Simulation summary

When the F-43m CdTe host with lithium incorporated at 6.25% of the cadmium lattice positions (9.0×10²⁰ cm⁻³) (periodically repeated neutral impurity, at the pure host's r2SCAN+rVV10 lattice constants, SOC not included) is calculated with TASK on r²SCAN geometries (remark: not checked against measurements), the free-hole-to-acceptor ratio p/NA is 1. We ran r2SCAN meta-GGA on the F-43m InSb host with beryllium incorporated at 1.56% of the indium lattice positions (2.3×10²⁰ cm⁻³) (periodically repeated neutral impurity, at the pure host's r2SCAN+rVV10 lattice constants, SOC not included) (remark: not checked against measurements) and found that its free-hole-to-acceptor ratio p/NA is 1. We ran LAK on r²SCAN geometries on the F-43m AlP host with magnesium incorporated at 1.56% of the aluminum lattice positions (3.8×10²⁰ cm⁻³) (non-SOC calculation, ordered array of neutral impurities, host at its undoped r2SCAN lattice constants) (remark: not checked against measurements; one dopant per cell can't show mixed charge states) and found that its free-hole-to-acceptor ratio p/NA is 1. We ran LAK on r²SCAN geometries on Si3Ge (P-4m2) with Be on 2.08% of the Si sites (7.5×10²⁰ cm⁻³) (ordered alloy, periodic array of neutral dopants, site beside 2 Si and 2 Ge, at the undoped r2SCAN lattice, site symmetry mm2, no spin-orbit coupling) (remark: not checked against measurements; another form is close in energy, and other methods may prefer it) and found that its free-hole-to-acceptor ratio p/NA is 2. When C-doped BP (F-43m, 6.25% of P sites substituted, 2.7×10²¹ cm⁻³) (non-SOC calculation, ordered array of neutral impurities, host at its undoped r2SCAN lattice constants) is calculated with r2SCAN meta-GGA (remark: not checked against measurements), the free-hole-to-acceptor ratio p/NA is 1. We ran LAK on r²SCAN geometries on GaP (F-43m) with Ge on 6.25% of the P sites (1.5×10²¹ cm⁻³) (periodic array of neutral dopants, at the undoped r2SCAN lattice, no spin-orbit coupling) (remark: not checked against measurements) and found that its free-hole-to-acceptor ratio p/NA is 1. We ran r2SCAN meta-GGA on the F-43m BAs host with zinc incorporated at 1.56% of the boron lattice positions (5.7×10²⁰ cm⁻³) (non-SOC calculation, ordered array of neutral impurities, host at its undoped r2SCAN lattice constants) (remark: not checked against measurements) and found that its free-hole-to-acceptor ratio p/NA is 1. We ran TASK on r²SCAN geometries on ZnTe (F-43m) with P on 3.12% of the Te sites (5.6×10²⁰ cm⁻³) (periodic array of neutral dopants, at the undoped r2SCAN+rVV10 lattice, no spin-orbit coupling) (remark: not checked against measurements) and found that its free-hole-to-acceptor ratio p/NA is 1. When GaP (F-43m) with Zn on 1.56% of the Ga sites (3.9×10²⁰ cm⁻³) (periodic array of neutral dopants, at the undoped r2SCAN lattice, no spin-orbit coupling) is calculated with r2SCAN meta-GGA (remark: not checked against measurements), the free-hole-to-acceptor ratio p/NA is 1. We ran r2SCAN meta-GGA on Be-doped BAs (F-43m, 6.25% of B sites substituted, 2.3×10²¹ cm⁻³) (non-SOC calculation, ordered array of neutral impurities, host at its undoped r2SCAN lattice constants) (remark: not checked against measurements) and found that its free-hole-to-acceptor ratio p/NA is 1. We ran LAK on r²SCAN geometries on Cd-doped AlSb (F-43m, 6.25% of Al sites substituted, 1.1×10²¹ cm⁻³) (periodically repeated neutral impurity, at the pure host's r2SCAN+rVV10 lattice constants, SOC not included) (remark: not checked against measurements) and found that its free-hole-to-acceptor ratio p/NA is 1.